DFT results

1. lone W adatom on the Mg-alloyed Al(111) surface, with Mg in 25% of top-layer sites: GGA-PBEsol (remark: the same calculation in r2SCAN+rVV10 missed its lab check on metal adatoms; the adatom is metastable, as it's lower once it enters or rearranges the surface; functionals disagree on its spin; the added element's arrangement is assumed) adsorption energy relative to the free atom (negative = bound) -4.976 eV
2. cubic As1 In1 (F-43m), pure shear stress on the (001) plane in the [110] direction: r²SCAN (remark: this method missed its lab check) ideal shear strength (first maximum of the true stress) 7.97 GPa, ratio of ideal shear strength to shear modulus 0.207
3. α-quartz SiO2 (P3221), fluorine-carbon pair (FO–CSi), spin magnetic moments of 0 and 1 μB in charge states +1 and 0, respectively, metastable in charge state 0: r²SCAN configuration coordinate displacement ΔQ for the +1/0 transition 2.64 amu^½ Å, maximum ionic displacement between the +1 and 0 charge states 0.21 Å
4. the gas-phase ion-pair formation e⁻ + CoF(iPr-amd) → Co(iPr-amd)⁺ + F⁻ + e⁻, iPr-amd: N,N'-diisopropylacetamidinato: PBE0-D3(BJ)//ωB97X-D3(BJ) (remark: not checked against measurements) thermodynamic energy threshold E_thr at 0 K 8.06 eV
5. rutile GeO2 (P42/mnm), W on Ge's site, charge +1, spin 1/2, about D2h symmetry, nucleus: W with 6 O at 1.92 to 1.94 Å, part of the defect and with the most spin: r2SCAN on HSE06 geometries (remark: transition-metal guests' couplings missed their lab check; the orbital term is left out, and may be large; the isotropic part lacks core polarization; in a test radical the isotropic part was over 25% off the all-electron value) dipolar hyperfine constant T(¹⁸³W) (A∥ = A_iso + 2T) -28.9 MHz
6. N vacancy near the Si3N4-on-Si(001) interface after F addition to the defect, z = 0.3 Å into amorphous Si3N4, with z = 0 at interface 1: HISS (remark: one site in one model; the carrier is trapped on other atoms nearby; the defect moves or rebonds away from this site; includes a wider rearrangement of the stack; its depth differs with its charge; not checked against measurements) E_b(F) at constant q = 0 (vs. free F atom, E_b > 0 means bound) 6.85 eV
7. near-interfacial V_In defect containing 2 added H atoms, a-HfO2 on a-In2O3, z = 3.0 Å into amorphous In2O3, with z = 0 at interface 1: HISS (remark: one site in one model; includes a wider rearrangement of the stack; not checked against measurements) total detachment energy of 2 H to free atoms at unchanged charge state +3 9.21 eV, total detachment energy of 2 H to free atoms at unchanged charge state +1 9.31 eV, total detachment energy of 2 H to free atoms at unchanged charge state 0 7.89 eV, total detachment energy of 2 H to free atoms at unchanged charge state -1 8.36 eV, E_b relative to 2 free H atoms (positive if bound), E_F at the VBM of a-In2O3 11.98 eV, −ΔE for the capture of 2 free H atoms, E_F at midgap of a-In2O3 9.31 eV
8. adsorbate-free Au(111) surface, ordered monolayer of the sulfonic acid C4H10O3S (R-SO3H → RSO3* + ½ H2, R = butyl), 1-molecule cell, 3.43 molecules/nm²: rev-vdW-DF2 (remark: without the herringbone reconstruction) number of gauche torsions along the tails, N_g 0 per cell, number of adsorbate–surface bonds averaged over the molecules 2 per molecule, mean O_ads–Au_surf bond length 2.29 Å
9. SiH4* → SiH3* + H* on Ni-precovered, Si-terminated NiSi2(111) (15.6 Ni/nm²), in-plane cell area 1.15 nm²: rev-vdW-DF2 d(Si–H) at the transition state for the bond being cleaved 2.42 Å, magnitude of the imaginary vibrational wavenumber at the saddle point, slab kept rigid 240 1/cm, net atomic Bader charges summed over the adsorbate in the transition state -0.09 e, E_ZPE(TS) − E_ZPE(IS) 0.00 eV
10. the aqueous cleavage of the Si-Ge bond of Si(GeH3)(OH)2-GeH3 (a cluster model of SiGe) by water, 3 further explicit waters, in pure water, associative path: LC-ωPBE-D3(BJ)/SMD//B3LYP-D4 (remark: this method missed its lab check; ωB97M-V's barriers for Ge and SiGe are far above those from measured etch rates) log10 of the Eyring rate constant per bond (s⁻¹) in pure water at 25 °C -2.2
11. an O vacancy near the interface of amorphous Al2O3 on bixbyite In2O3(001), 4.8 Å into the bixbyite In2O3 from interface 2, at a site bonded to 4 In: HSE (remark: one site in one model; not converged with the cell's size; this method missed its lab check; includes rebonding) vertical level above valence band of bixbyite In2O3 (charge +1 to 0) 3.08 eV, lattice relaxation energy following the vertical +1 → 0 transition 0.62 eV, vertical level above valence band of bixbyite In2O3 (charge 0 to +1) 1.60 eV, lattice relaxation energy following the vertical 0 → +1 transition 0.87 eV, configuration coordinate displacement ΔQ for the +1/0 transition 7.2 amu^½ Å
12. wurtzite GaN (P63mc), oxygen-lithium pair (ON–LiGa), total magnetization (μB): 2 for q = +1, 1 for q = 0: r²SCAN (remark: one charge would lose its carrier to a band) configuration coordinate displacement ΔQ for the +1/0 transition 1.05 amu^½ Å, maximum ionic displacement between the +1 and 0 charge states 0.12 Å
13. amorphous In-Ga oxide (In:Ga = 1:1), O atom (bonded to 2 In and 2 Ga; 2.61 Å from the defect) at an O vacancy (charge 0; the missing O was bonded to 3 In and 1 Ga; nearest metals In at 1.6 Å, In at 2.0 Å, Ga at 2.4 Å, In at 2.4 Å and In at 3.7 Å): LAK on r2SCAN geometries (remark: such values missed their lab check; a learned potential made the glass) ¹⁷O quadrupole coupling constant (C_Q) -3.63 MHz
14. gas-phase ligand exchange Ir(Me-amd)(CO)2 + AlCl3 → IrCl(CO)2 + Al(Me-amd)Cl2, Me-amd: N,N'-dimethylacetamidinate: ωB97X-D3(BJ) d(Ir–Cl) of the new bond in the first product 2.23 Å, BO_Mayer(Ir–Cl) of the new bond in product 1 0.98, Hirshfeld stockholder charge on the first product's iridium atom 0.11 e, interatomic distance R(Al-N) of the newly created bond in the second product 1.90 Å, Mayer bond index for the Al-N bond formed in the second product 1.46, Al Hirshfeld charge (product 2) 0.46 e
15. monolayer SnSe2 on a polar monolayer of α-In2Se3-type Al2Se3, 1×1 on 1×1 cells, the polar layer strained to fit, the polar layer's dipole away from SnSe2, which lies on its sixfold side: r2SCAN+rVV10 (remark: not checked against measurements) layer-layer binding energy 15.68 meV Å⁻², vertical separation between the closest atomic planes of neighboring layers 3.200 Å, ΔV (vacuum above minus vacuum below) -1.945 V, areal density of electrons transferred from the polar layer to SnSe2 1.88 ×10¹² cm⁻²
16. SiH2I2* → SiHI2* + H* on the Si-terminated tetragonal WSi2(112) surface with 6.4 CH/nm² preadsorbed, in-plane cell area 1.24 nm²: r2SCAN+rVV10//rev-vdW-DF2 (remark: not checked against measurements; the surface itself rearranges; the layer rearranges into a higher form than its reference, and a lower one may exist) ΔE_r (each adsorbed species calculated separately) -0.86 eV